## monoclinic MgCu<sub>2</sub>GeSeTe<sub>3</sub> (Cm)
HSE06 results
calculated lowest direct bandgap: 1.016 eV
hole effective mass m<sub>h</sub>* harmonically averaged over directions: 0.278 m₀

## Ti3W3Au2 (R32)
HISS results
density of states within about 0.2 eV of the Fermi energy: 0.584 states/eV per atom

## trigonal Cd<sub>3</sub>SeTe<sub>2</sub> (P-3m1)
CHGNet 0.3.0 (machine-learned potential) results
lowest zone-center optical phonon frequency (negative if imaginary): -62.04 cm-1

## tetragonal Rb<sub>3</sub>CdH<sub>5</sub> (I4/mcm), +2.4% biaxial strain parallel to (001), zero out-of-plane strain
r2SCAN results
static dielectric constant: 9.6

## orthorhombic WNi<sub>2</sub> (Immm)
PBEsol results
lowest zone-center optical phonon frequency (negative if imaginary): 144.0 cm-1
λ<sub>e</sub>-ph: 0.336
electronic mean free path at room temperature: 6.473 nm

## tetragonal Pb<sub>4</sub>S<sub>2</sub>SeTe (I-4m2), under 1.5 GPa pressure
LDA results
mean atomic volume: 26.5 Å³ per atom

## α-Ga<sub>4</sub>GeO<sub>8</sub> (C2/m)
PBEsol results
enthalpy of formation: -1.89 eV/atom

## orthorhombic ZrTaNb<sub>2</sub>N<sub>4</sub> (Pmm2)
r2SCAN results
electron-phonon resistivity at 300 K: 33.1 μΩ·cm

## trigonal TiZrSSe<sub>3</sub> (P3m1)
PBEsol results
remark: doubtful: it includes the strain energy of another functional's geometry
enthalpy of formation: -1.29 eV/atom

## orthorhombic Rh<sub>2</sub>CdHg<sub>3</sub> (Cmmm), uniaxial [010] strain of +1.5%
SOGGA11 results
mean atomic volume: 18.6 Å³ per atom

## tetragonal SrCd<sub>2</sub>Si<sub>2</sub> (I4/mmm)
PBEsol results
enthalpy of formation: -0.25 eV/atom

## orthorhombic Rb<sub>2</sub>SnAs<sub>2</sub> (Ibam)
r2SCAN results
enthalpy of formation: -0.55 eV/atom